Compound, System, Functional, ZPE corr. at the pass-through TS vs. free gas [eV]
one H2 molecule on free-standing monolayer h-BN with a ten-atom hole (two fused rings) whose 8 rim atoms each carry one H, "the relaxed defect's two sides differ, and one is called the upper", r2SCAN+rVV10, 0.069
one Ar atom on free-standing graphene with a divacancy whose 4 rim atoms are replaced by O, -, r2SCAN+rVV10, 0.042
one H2 molecule on free-standing graphene with a 21.8° tilt boundary of pentagons and heptagons, -, r2SCAN+rVV10, 0.443
single H₂ molecule on a pristine freestanding hexagonal SiO₂ bilayer, -, r2SCAN+rVV10, 0.079
one Ne atom on free-standing graphene with a six-atom hole (one ring) whose 6 rim atoms are replaced by N, -, r2SCAN+rVV10, 0.018